First-principles data

Compound  Symmetry  System  Method  Remark  Result
Ge3Si4C3  Cm  at 16 GPa  MN15-L  doubtful: the k-mesh, or the interpolation on it, may be too coarse  average DOS within approximately ±0.2 eV of the Fermi level 0.112 states/eV per atom
W2TaGe  Ama2  -  r2SCAN  -  average DOS within approximately ±0.2 eV of the Fermi level 0.388 states/eV per atom
AlAu2  P6_3/mmc  -  sX-LDA  -  average DOS within approximately ±0.2 eV of the Fermi level 0.198 states/eV per atom
CrAs2Se6  R3  +2.4% biaxial strain in the (0001) plane, other dimensions held  r2SCAN+rVV10  -  average DOS within approximately ±0.2 eV of the Fermi level 0.545 states/eV per atom; spin polarization P close to the Fermi level 81.75 %; maximum atom-resolved spin moment 2.912 μ_B; energy relative to the unstrained structure 5.811 meV/atom; mean in-plane normal stress in the tension-positive convention 1.536 GPa
LiGaSTe  P3m1  -  LDA  -  average DOS within approximately ±0.2 eV of the Fermi level 0.310 states/eV per atom
IrCaO3  P6_322  +1.5% biaxial strain in the (0001) plane, other dimensions held  HSE06  -  average DOS within approximately ±0.2 eV of the Fermi level 0.393 states/eV per atom; energy relative to the unstrained structure 4.265 meV/atom; mean in-plane normal stress in the tension-positive convention 3.247 GPa
PtCr2B2  Immm  -  WC  not the ground state; doubtful  average DOS within approximately ±0.2 eV of the Fermi level 0.749 states/eV per atom
Zr3SeTe5  P3m1  -  mBEEF  -  average DOS within approximately ±0.2 eV of the Fermi level 0.241 states/eV per atom
MoCr6Nb  P4/mmm  -  AM05  -  average DOS within approximately ±0.2 eV of the Fermi level 0.540 states/eV per atom
Rh2Co  C2/m  -  PBEsol  -  average DOS within approximately ±0.2 eV of the Fermi level 1.402 states/eV per atom; spin polarization P close to the Fermi level 11.53 %; maximum atom-resolved spin moment 1.855 μ_B
In5Ag2  C2/m  -  r2SCAN  -  average DOS within approximately ±0.2 eV of the Fermi level 0.397 states/eV per atom
Co7Ir  P4/mmm  -  HSE06  doubtful: the cell isn't fully relaxed  average DOS within approximately ±0.2 eV of the Fermi level 0.369 states/eV per atom; spin polarization P close to the Fermi level -41.84 %; maximum atom-resolved spin moment 2.268 μ_B